Computed values

ordered In$_{0.5}$GaAl$_{0.5}$O$_{3}$ (space group Cm)
functional: PBE
remark: doubtful: it includes the strain energy of another functional's geometry
ΔH$_{f}$: -1.98 eV/atom

BiSbSeTe2 (space group R3m)
functional: PBE+D3(BJ)
ΔH$_{f}$: -0.24 eV/atom

Al6In2Te2Se3S3 (space group P3m1)
functional: MACE-MPA-0+D3(BJ) (machine-learned potential)
ΔH$_{f}$: -0.54 eV/atom

Ga5P4Sb (space group I-4m2)
functional: PBEsol
ΔH$_{f}$: -0.31 eV/atom

ordered PbGeSeS$_{0.5}$Te$_{1.5}$ (space group Cm)
functional: r2SCAN
remark: doubtful: it includes the strain energy of another functional's geometry
ΔH$_{f}$: -0.14 eV/atom

Ti2SiGe (space group P21/m)
functional: r2SCAN
remark: doubtful: it includes the strain energy of another functional's geometry
ΔH$_{f}$: -0.71 eV/atom

LiBiI$_{4}$ (space group Imma)
functional: r2SCAN
ΔH$_{f}$: -0.96 eV/atom

TiBr$_{2}$Cl$_{2}$ (space group P2)
functional: vdW-DF-cx
ΔH$_{f}$: -1.75 eV/atom

orthorhombic BiIr2NbS8 (space group Pmn2_1), ultrathin sheet, number of layers: 1
functional: PBE+D3(BJ)
ΔH$_{f}$: -0.49 eV/atom

Ti$_{3}$Zn$_{3}$N (space group Fd$\bar{3}$m)
functional: r2SCAN
remark: doubtful: it includes the strain energy of another functional's geometry
ΔH$_{f}$: -0.81 eV/atom

ScIn$_{2}$Al$_{3}$Mg$_{3}$O$_{12}$ (space group Cm)
functional: PBEsol
ΔH$_{f}$: -2.72 eV/atom

ordered In$_{0.5}$Ga$_{0.5}$AlO$_{3}$ (space group Cm)
functional: TPSS
remark: doubtful: it includes the strain energy of another functional's geometry
ΔH$_{f}$: -2.39 eV/atom